* α-Al₂O₃(0001), hydroxylated with 5.1 nm⁻² terminal OH and 5.1 nm⁻² bridging OH, reaction O-H* + SiH3(NiPr2) → O-SiH3* + HNiPr2 (first ligand exchange), surface supercell of 1.37 nm²: transition-state theory on rev-vdW-DF2//r²SCAN+rVV10 (remark: r2SCAN+rVV10 missed its lab check on barriers) log10 of the rate constant of crossing the barrier in s⁻¹ (from the adsorbed state, 100 °C) 4.1, log10 of the rate constant of crossing the barrier in s⁻¹ (from the adsorbed state, 200 °C) 5.9, log10 of the rate constant of crossing the barrier in s⁻¹ (from the adsorbed state, 300 °C) 7.1, log10 of the rate constant of crossing the barrier in s⁻¹ (from the adsorbed state, 400 °C) 7.9
* CH₃CH₂CHCH₂/Ir(100): r²SCAN+rVV10//rev-vdW-DF2 (remark: the same calculation in rev-vdW-DF2 missed its lab check on binding energies) harmonic free energy of adsorption at 10 Pa (200 °C) -0.76 eV, harmonic free energy of adsorption at 10 Pa (300 °C) -0.48 eV, harmonic free energy of adsorption at 10 Pa (400 °C) -0.21 eV
* adsorbate-free β-Ga₂O₃(010), surface O atom (bonded to 2 Ga, and to Al of the adsorbate; 0.2 Å below the adsorbate-free surface's top heavy atom; one of 2 alike) beside reacted AlMe2(OiPr) (split into C4H10AlO (on Ga and O) and CH3 (on Ga)), at a coverage of 0.73/nm²: HSE06 ΔSCF on r²SCAN+rVV10 geometries (remark: its lab check passed, but had no case like this; the surface is metastable, as it has a lower form; other products may be lower) core-level O 1s binding energy (from the vacuum level of the adsorbate-free surface, calibrated to one measured line) 536.19 eV, core-level O 1s binding-energy shift (relative to the substrate's own line) -0.10 eV
* amorphous multicomponent oxide with In, Ga and Zn cations in a mole ratio of 3:1:1, O atom (of a hydroxyl; neighbours Ga at 1.96 Å (which has 6 O), In at 2.14 Å (5 O); H at 0.981 Å; 0.98 Å from the defect) at an O vacancy holding two H (charge +2; as one H on metal and a hydroxyl; the missing O was bonded to 2 In and 1 Ga; nearest metals Ga at 1.7 Å, In at 2.3 Å, In at 2.9 Å, In at 3.3 Å and Zn at 3.4 Å): LAK ΔSCF on r²SCAN geometries (remark: a learned potential made the glass; includes a lasting rearrangement of the glass; without the cell's charged background, about 0.2 eV higher per unit of positive charge) core-level O 1s binding-energy shift (relative to its element's mean in the defect-free film) 1.74 eV
* non-crystalline Ga-Zn oxide of metal composition Ga:Zn = 5:1, O atom (bonded to 3 Ga; to 2 Ga without the defect; 2.56 Å from the defect) at an O vacancy with one H 2.1 Å away (charge -1; as H on metal; the missing O was bonded to 3 Ga; the metals nearest to the vacant site are Ga at 1.5 Å, Ga at 1.6 Å, Ga at 2.1 Å, Ga at 3.2 Å and Zn at 3.3 Å): LAK on r²SCAN geometries (remark: such values missed their lab check; a learned potential made the glass; metals trap two of the electrons) quadrupole coupling C_Q of ¹⁷O 4.78 MHz
* Si₀.₅Ge₀.₅(100)-(2×1), with one F on each dimer atom, etch step F(g) → F (on the site's own Si), with the surface's Si-Si parted (the first reaction of F• near the Si-Ge dimer bond of (*GeF)(*Si)2SiF), one Si whose initial neighbour distances are F 1.59, Si 2.35, Si 2.36, Ge 2.47 Å, in a 1.22 nm² cell: HSE06-D3(BJ)//r²SCAN+rVV10 (remark: not checked against measurements; its electronic state is in doubt; one random arrangement of the alloy) reaction energy (from the separated reactants to the product) -3.38 eV
* reaction Rh(MeCp)(chd)* → Rh(cyclo[C(CH2)CHCHCHCH])(chd)* + H* on Rh(111) precovered with 10.2 H per nm², 1.57 nm² cell, chd: 1,3-cyclohexadiene: harmonic transition-state theory on rev-vdW-DF2 (remark: this method missed its lab check on clean surfaces' barriers; may be too fast, as any rise to the separated fragments isn't counted) log10 of the forward rate constant in s⁻¹ (200 °C) 9.5, log10 of the forward rate constant in s⁻¹ (300 °C) 10.0, log10 of the forward rate constant in s⁻¹ (400 °C) 10.4
* P adatom on W(100): RPBE (remark: not checked against measurements) adsorption energy from the free atom (negative if bound) -6.344 eV
* baddeleyite-type hafnium oxide, Si–Nb defect pair (SiHf–NbHf), overall spin moment 1 μB when the defect charge is -2, 2 μB when it is -3: HSE06 + one-dimensional multiphonon theory (remark: may be a broken-symmetry spin state; the pair isn't bound at some charges; the carrier changes its orbital on the way; such values missed their lab check badly, and real capture can be far faster) direct multiphonon capture cross-section at 300 K (electron capture at charge -2) 4.7e-19 cm², direct multiphonon capture cross-section at 150 K (electron capture at charge -2) 2.1e-20 cm², direct multiphonon capture cross-section at 450 K (electron capture at charge -2) 2.3e-18 cm², direct multiphonon capture coefficient at 300 K (electron capture at charge -2) 4.4e-12 cm³/s, activation energy of the capture cross-section near 300 K (electron capture at charge -2) 0.11 eV
* amorphous multicomponent oxide with In, Ga and Zn cations in a mole ratio of 1:4:1, In atom (bonded to 6 O; 2.76 Å from the defect) at interstitial H (charge +1; as a hydroxyl; nearest metals Ga at 2.2 Å, Zn at 2.4 Å, Ga at 2.7 Å, In at 2.8 Å and In at 2.9 Å): r2SCAN (remark: such values missed their lab check, which had only other elements; a learned potential made the glass) quadrupole coupling C_Q of ¹¹⁵In 127 MHz, field-gradient asymmetry η 0.49
* a-InGaZnO₄ (cooling rate 270 K/ps), O atom (bonded to 2 In and 1 Ga; 2.99 Å from the defect) at an O vacancy (charge +2; the missing O was bonded to 1 In and 2 Ga; nearest metals Ga at 2.0 Å, In at 2.1 Å, In at 2.8 Å, Ga at 3.0 Å and Ga at 3.1 Å): r2SCAN (remark: not checked against measurements; a learned potential made the glass; without the cell's charged background, about 0.2 eV higher per unit of positive charge; with the core hole its sign may differ) initial-state O 1s binding-energy shift (relative to its element's mean in the defect-free film) 0.09 eV, initial-state O 1s binding-energy shift (relative to the same atom without the defect) 0.12 eV
* hydroxylated wurtzite ZnO(0001) (5.6 bridging OH/nm²), surface O atom (bonded to 3 Zn, and to Ga of the adsorbate; 0.1 Å above the adsorbate-free surface's top heavy atom) beside the adsorbed product of the step O-H* + O-GaMe2* → (O)2GaMe* + CH4 (earlier: GaMe3 binds at O-H and loses Me as CH4), at a coverage of 0.92/nm²: PBEsol ΔSCF on r²SCAN+rVV10 geometries (remark: its lab check passed, but had no case like this; the slab has an unscreened polarization field; the slab's own field lowers the top's lines by roughly 0.2 eV against the substrate's; the product may have lower forms) core-level O 1s binding energy (from the vacuum level of the adsorbate-free surface, calibrated to one measured line) 532.62 eV, core-level O 1s binding-energy shift (relative to the substrate's own line) -0.91 eV
* HfZrO4 (Pc), Mg on Hf's site next to W on Hf's site, polar orthorhombic phase, Hf and Zr in alternate (001) planes, charge -2, spin 1, about C1 symmetry: DD-PBE0 on HSE06 geometries net spin on all the Hf atoms 0.02 electrons, net spin on all the Mg atoms 0.00 electrons, net spin on all the O atoms 0.41 electrons, net spin on all the W atoms 1.50 electrons, net spin on all the Zr atoms 0.06 electrons
* the reaction Ru(chd)(CO)* → Ru(CO)* + chd* on Al/Ru-terminated RuAl(110), chd: 1,3-cyclohexadiene: r²SCAN+rVV10//rev-vdW-DF2 (remark: this method puts whole depositions too far uphill; the slab's lower magnetic state isn't used) reaction energy (each species adsorbed separately) 0.73 eV
* non-crystalline In-Ga oxide of metal composition In:Ga = 3:1, Ga atom (bonded to 5 O at 1.86 to 2.03 Å), undefected host, quenched structure no. 7: HSE06 on r²SCAN geometries (remark: such values missed their lab check; a learned potential made the glass) quadrupole coupling C_Q of ⁷¹Ga 25.0 MHz
* gaseous Cr(CO)4(PMe3)⁺, quartet, cation of: tetracarbonyl(trimethylphosphine)chromium: ωB97X-D3(BJ) (remark: a ground state's spin is unsure) Cr-C distance (center to ligand) 2.004 Å, Cr-P distance 2.460 Å, smallest C-Cr-C angle 89 degrees, largest C-Cr-C angle 166 degrees, smallest C-Cr-P angle 96 degrees, largest C-Cr-P angle 99 degrees
* AlN(0001), with three F for every four top Al atoms, C atom (bonded to H and 2 C; one of 3 alike) of intact adsorbed pyridine, coverage 1.00 per nm²: HSE06 ΔSCF on r²SCAN+rVV10 geometries (remark: not checked against measurements; the slab has an unscreened polarization field; a bond of the surface opens) core-level C 1s binding-energy shift (relative to C bonded to H and 2 C in gaseous pyridine, a mean over 3 such atoms) -0.03 eV
* reaction Mo(CH3NCH2)(N(CH3)2)3* → Mo(N(CH3)2)3* + CH3NCH2* on Mo/Si-terminated tetragonal MoSi2(110): rev-vdW-DF2 Mo-N distance in the transition state (breaking bond) 3.06 Å, magnitude of the transition state's imaginary frequency (rigid slab) 37 cm-1, net Bader charge on the adsorbate in the transition state -1.03 e, zero-point correction to the forward barrier -0.06 eV
* 4H-SiC (P63mc), As on Si's site next to Si on C's site, 4H polytype, charge -1, on the C site with 4 Si at 1.88 to 1.90 Å and the Si site with 4 C at 1.88 to 1.89 Å, atom: Si with 3 Si at 2.17 to 2.19 Å and 1 As at 2.23 Å, part of the defect: r²SCAN ΔSCF (remark: such values missed their lab check; the frozen core may make Si's shifts 10 to 20% too large) core-level Si 2p binding-energy shift (relative to the mean over Si's sites in the perfect crystal) -2.85 eV, initial-state part of the Si 2p shift (relative to the mean over Si's sites in the perfect crystal) -2.41 eV, final-state (screening) part of the Si 2p shift (relative to the mean over Si's sites in the perfect crystal) -0.44 eV
* (010) YF₃, ligand transfer F* + HCl → Cl* + HF, which hands Cl to a top Y atom (originally bonded to 8 F), cell area 1.66 nm²: rev-vdW-DF2//r²SCAN+rVV10 (remark: r2SCAN+rVV10 missed its lab check on barriers; a lower path may exist; a more strongly bound state lies off this path) overall barrier (largest rise from any state to a later one, desorption included) 0.57 eV
* clean Si₀.₅Ge₀.₅(001)-(2×1) strained to Si (−2.0%), reaction S (adatom) + Si (top layer) → S (top layer) + Si (adatom) (an adatom's exchange into the top layer), surface supercell of 2.36 nm²: transition-state theory on r²SCAN+rVV10 (remark: not checked against measurements; its electronic state is in doubt; one random arrangement of the alloy) log10 of the rate constant of crossing the barrier in s⁻¹ (400 °C) 0.5, log10 of the rate constant of crossing the barrier in s⁻¹ (600 °C) 3.4, log10 of the rate constant of crossing the barrier in s⁻¹ (800 °C) 5.2, log10 of the rate constant of crossing the barrier in s⁻¹ (1000 °C) 6.4
* H-terminated Si(100)-(2×1) (one H per dimer atom), those unreacted Si-H bonds that were held in place (7 per cell) around the step Si-H* + Hf(NEtMe)4 → Si-NEtMe* + HfH(NEtMe)3, simulation cell of 1.2 nm²: finite-field PBEsol (remark: not checked against measurements; each bond is taken as a local mode) summed infrared intensity of their stretches (before the step, field normal to the surface) 95 km/mol
* Q³ α-cristobalite SiO₂(101) surface (4.9 SiOH nm⁻²), band of the O-H stretch of hydrogen-bonded OH bonded to Si (one mode per cell) at the reacting site after the step Zr-O-H* + Hf(NMe2)4 → Zr-O-Hf(NMe2)3* + HNMe2 (earlier: ZrCl4 binds at O-H and loses Cl as HCl, then H2O replaces the grafted group's Cl with OH, releasing HCl (three times)), simulation cell of 1.6 nm²: rev-vdW-DF2 (remark: not checked against measurements; the product may have lower forms) infrared intensity (per cell, field normal to the surface) 1300 km/mol
* ordered Ga₀.₅Al₀.₅Sb (P4̄m2), Cd-on-Al substitution (CdAl), atomically ordered alloy: HSE06 (remark: spin-orbit coupling matters here, and is left out; may be too deep; not checked against measurements) transition level above valence band (0/-1) 0.17 eV, transition level below conduction band (0/-1) 0.92 eV
* single-layer NbOBr₂ with the NbOI₂-type structure, biaxial strain ε = -1%, relaxation started from a polar configuration: PBEsol with spin-orbit coupling (remark: not checked against measurements) valence band maximum relative to the vacuum above (at 0.58 of the way from X to S) -5.674 eV, conduction band minimum relative to the vacuum above (at Y) -4.914 eV
* Al(C2H5)2F adsorbed on Al-terminated Ni2Al3(10-11): detailed balance with unit sticking on optB88-vdW//rev-vdW-DF2 (remark: the same calculation in rev-vdW-DF2 missed its lab check on binding energies) log10 of the desorption rate constant in s⁻¹ (200 °C) -3.1, log10 of the desorption rate constant in s⁻¹ (300 °C) 0.5, log10 of the desorption rate constant in s⁻¹ (400 °C) 3.0
* bilayer In₂Te₃ in the α-In₂Se₃ structure with oppositely polarized layers (tetrahedral sides inward, AcBbA BcCaB stacking), site letters run upward through the stack, cations lowercase and anions uppercase: r²SCAN+rVV10 (remark: not checked against measurements; a layer's own planes slip at some shifts, so it may keep its form only by symmetry) valence band maximum relative to the vacuum above (at 0.29 of the way from Γ to M) -5.792 eV, share of the valence band maximum on layer 1 from the bottom 1 %, share of the valence band maximum on layer 2 from the bottom 99 %, conduction band minimum relative to the vacuum above (at Γ) -5.002 eV, share of the conduction band minimum on layer 1 from the bottom 50 %, share of the conduction band minimum on layer 2 from the bottom 50 %
* amorphous SiO2 with one OH group to six Si (modelled as Si36O75H6), one Cl2 molecule, at one cell's lowest site, centred 2.83 Å from the nearest atom of the undisturbed glass, closest contact Cl to O 2.58 Å, at rest: r²SCAN+rVV10 (remark: the glass is a bond-switching model) Bader charge of the molecule -0.04 e, bond length in the molecule 1.998 Å, largest displacement of an atom of the glass 0.17 Å, strain energy of the glass 0.09 eV
* SiI on a C54 TiSi₂(131) surface terminated by both Si and Ti atoms (indexed with a < b < c): RPBE//rev-vdW-DF2 (remark: the same calculation in rev-vdW-DF2 missed its lab check; some starts fell apart, so it may be short-lived) formation energy (against SiH4(g), HI(g) and H2(g)) -1.73 eV
* CH₃CH₂I* dissociation to C₂H₅* and I* on the PhEt-covered Ru(0001) surface (1.3 PhEt/nm²), 1.59 nm² cell, PhEt: ethylbenzene: rev-vdW-DF2 (remark: this method missed its lab check on clean surfaces' barriers; any barrier to entering the layer is left out) energy of the transition state relative to the gas-phase reactant -0.85 eV
* non-crystalline In-Ga oxide of metal composition In:Ga = 1:2, O atom (neighbours Ga at 1.77 Å (which has 4 O), In at 2.13 Å (4 O), In at 2.14 Å (6 O); 2.95 Å from the defect) at an O vacancy (charge 0; the missing O was bonded to 3 Ga; nearest metals Ga at 1.5 Å, In at 2.2 Å, Ga at 2.8 Å, Ga at 2.9 Å and Ga at 3.4 Å): HSE06 ΔSCF on r²SCAN geometries (remark: not checked against measurements; a learned potential made the glass) core-level O 1s binding-energy shift (relative to its element's mean in the defect-free film) -0.90 eV
* β-ZrF₄(1̄11) slab, ligand transfer F* + In(CH3)3 → CH3* + InF(CH3)2, which hands CH3 to a top Zr atom (originally bonded to 6 F), cell area 1.80 nm²: HSE06-D3(BJ)//r²SCAN+rVV10 (remark: r2SCAN+rVV10 missed its lab check on barriers; a higher saddle may lie on the way; a lower path may exist; the barrier may be largely the molecule's release from another site; the saddle may be that of another motion) transition-state energy (relative to the separated reactants) -0.26 eV, reverse barrier (from the adsorbed products) 0.64 eV, overall barrier (largest rise from any state to a later one, desorption included) 2.06 eV